Simulation summary

Calculations on cubic MoV (Pm-3m) with PBEsol yield a net magnetization of 0.00 μB/atom.

Calculations on rhombohedral C2CoNa2O6 (R-3) with r2SCAN+U yield a net magnetization of 0.00 μB/atom.

Calculations on cubic Al6MgP4Te4 (F-43m) with r2SCANh yield a net magnetization of 0.00 μB/atom.

With r²SCAN, we obtain for Al2Hf3N5 (I4/mmm) a net magnetization of 0.00 μB/atom.

With r²SCAN, we obtain for orthorhombic AlBLi4N2O2 (Pmmn) a net magnetization of 0.00 μB/atom.

Calculations on Cu4MgRh3O8 (R-3m) with r²SCAN (remark: the magnetic order is undecided) yield a net magnetization of 0.06 μB/atom.

Calculations on trigonal BeMgMo2N4 (P3m1) with r²SCAN yield a net magnetization of 0.00 μB/atom.

Calculations on hexagonal Ag2Fe2O5Zr (P6_3/mmc) with r2SCAN+U (remark: the magnetic order is undecided) yield a net magnetization of 0.00 μB/atom.

Calculations on orthorhombic BaF7LaMn (P2_12_12_1) with r2SCAN+U yield a net magnetization of 0.00 μB/atom.

With r2SCAN+rVV10, we obtain for monoclinic CO4Ta (P2_1/c) a net magnetization of 0.00 μB/atom.

Calculations on cubic ordered Hf0.5Zr1.5C (P4_332) with r²SCAN yield a net magnetization of 0.00 μB/atom.

Calculations on triclinic GaO4Sc3 (P-1) with r²SCAN yield a net magnetization of 0.00 μB/atom.

With r²SCAN, we obtain for CoZr3S6 (Cm) (remark: the magnetic order is undecided) a net magnetization of 0.10 μB/atom.

With r2SCAN+U, we obtain for AlRuVO5 (P4/nmm) a net magnetization of 0.00 μB/atom.

With r2SCAN+U, we obtain for mcconnellite (CrCuO2) a net magnetization of 0.00 μB/atom.

With r²SCAN, we obtain for monoclinic Mn2O5P (C2/c) a net magnetization of 0.00 μB/atom.